Calculated properties

Compound & Symmetry & System & Functional & Average outward breathing displacement of the defect's nearest neighbours [Å] & Maximum host-atom displacement [Å] \\
\hline
marcasite-type osmium diphosphide & - & neutral P vacancy (V$_{P}$), supercell size: 24 atoms & r2SCAN meta-GGA & 0.172 & 0.315 \\
Zn$_2$STe & R3m & neutral Zn on the Te site (Zn$_{Te}$), supercell size: 28 atoms & r2SCAN meta-GGA & -0.183 & 0.391 \\
Sn$_2$S$_3$Te & P3m1 & neutral Te on the Sn site (Te$_{Sn}$) (next to 3 S and 3 Te), supercell size: 24 atoms & r²SCAN+D3(BJ) & 0.075 & 0.080 \\
GeSc2SeTe3 & Imm2 & neutral Se vacancy, 35-atom cell & DFT (PBEsol) & 0.114 & 0.856 \\
TaNbN$_2$ & P$\bar{6}$m2 & neutral Nb vacancy (V$_{Nb}$), supercell size: 36 atoms & DFT (PBEsol) & 0.104 & 0.156 \\
ScYO$_3$ & C2/m & neutral Sc vacancy (V$_{Sc}$), supercell size: 30 atoms & DFT (PBEsol) & 0.311 & 0.989 \\
C11b niobium disilicide & - & neutral Si on the Nb site (Si$_{Nb}$), supercell size: 27 atoms & DFT (PBEsol) & 0.071 & 0.094 \\
Ti3CN2 & P-3m1 & neutral C vacancy, 24-atom cell & r2SCAN meta-GGA & 0.072 & 0.073 \\
MgTaNbO6 & P-421m & neutral Mg vacancy, 36-atom cell & DFT (PBEsol) & 0.095 & 0.146 \\
WMo$_3$N$_4$ & P$\bar{3}$m1 & neutral Mo vacancy (V$_{Mo}$) (site 1 of 2), supercell size: 32 atoms & DFT (PBE) & 0.031 & 0.182 \\
theta-CuGa2 & P4/mmm & neutral Cu-on-Ga antisite, 24-atom cell & r2SCAN meta-GGA & -0.057 & 0.142 \\
Ta$_3$NbO$_{10}$ & Amm2 & neutral O vacancy (V$_{O}$) (site 1 of 6), supercell size: 28 atoms & DFT (PBE) & -0.164 & 0.191 \\
Ga$_2$AsP & P3m1 & neutral Ga on the P site (Ga$_{P}$) (site 2 of 3), supercell size: 36 atoms & DFT (PBEsol) & 0.045 & 0.056 \\
PtCuAl$_4$ & P4/mmm & neutral Pt on the Cu site (Pt$_{Cu}$), supercell size: 24 atoms & DFT (PBEsol) & 0.036 & 0.036 \\
In$_2$Ga$_2$P$_3$As & R3m & neutral In on the Ga site (In$_{Ga}$) (next to 1 As and 3 P), supercell size: 32 atoms & r2SCAN meta-GGA & 0.117 & 0.161 \\
Zr$_6$CN$_5$ & P$\bar{3}$m1 & neutral N vacancy (V$_{N}$) (site 3 of 3), supercell size: 36 atoms & r2SCAN meta-GGA & 0.054 & 0.061 \\
Al$_4$BAs$_5$ & R3m & neutral As on the Al site (As$_{Al}$) (site 2 of 4), supercell size: 40 atoms & DFT (PBE) & 0.128 & 0.152 \\
Pd$_3$Cu & I4/mmm & neutral Cu vacancy (V$_{Cu}$), supercell size: 32 atoms & DFT (PBEsol) & -0.020 & 0.024 \\
BiSbSTe2 & P1 & neutral Sb vacancy (next to 1 S and 5 Te), 30-atom cell & PBE+D3(BJ) & -0.022 & 0.514 \\
HfTaCN & P1 & neutral Ta vacancy (V$_{Ta}$) (site 2 of 3), supercell size: 24 atoms & DFT (PBEsol) & 0.073 & 0.121 \\
SnSi$_7$ & Pm & neutral Si vacancy (V$_{Si}$) (site 5 of 14), supercell size: 32 atoms & DFT (PBE) & -0.491 & 2.276 \\
Zn$_4$S$_3$O & P$\bar{4}$3m & neutral O vacancy (V$_{O}$), supercell size: 32 atoms & DFT (PBE) & 0.014 & 0.788 \\
GaAl$_2$InO$_6$ & R3 & neutral Ga on the Al site (Ga$_{Al}$) (site 2 of 2), supercell size: 40 atoms & r2SCAN meta-GGA & 0.054 & 0.068 \\
LiInTe$_2$ (lithium indium ditelluride) & P3m1 & neutral In vacancy (V$_{In}$), supercell size: 36 atoms & DFT (PBE) & -0.385 & 1.509 \\
cubic columbium carbide & - & neutral C vacancy (V$_{C}$), supercell size: 32 atoms & DFT (PBE) & 0.116 & 0.116 \\
LiBO$_2$ (lithium metaborate) & P2$_1$/c & neutral O vacancy (V$_{O}$) (4-fold site), supercell size: 32 atoms & DFT (PBEsol) & -0.122 & 0.126 \\
MoSSe & P$\bar{6}$m2 & neutral Se on the Mo site (Se$_{Mo}$) (next to 6 Se), supercell size: 24 atoms & PBE+D3(BJ) & 0.187 & 0.461 \\
Hf$_3$TaTi$_4$Si$_8$ & Pm & neutral Ti vacancy (V$_{Ti}$) (site 3 of 4), supercell size: 32 atoms & DFT (PBEsol) & -0.042 & 0.103 \\
Pb2SSe & R-3m & neutral Se-on-Pb antisite, 28-atom cell & DFT (PBE) & 0.060 & 0.167 \\
MnCoF$_4$ & Cmm2 & neutral Co vacancy (V$_{Co}$), supercell size: 24 atoms & DFT (PBE) & 0.255 & 0.348 \\
Cd$_2$SSe & P4/mmm & neutral S on the Se site (S$_{Se}$), supercell size: 32 atoms & DFT (PBEsol) & -0.055 & 0.062 \\
Mn3P2 & C2/m & neutral P vacancy (7-fold site), 30-atom cell & DFT (PBE) & -0.029 & 0.218 \\